Computed values

Hf2IrGe (space group P21/m) / DFT (r2SCAN) / N(EF): 0.66 per eV per atom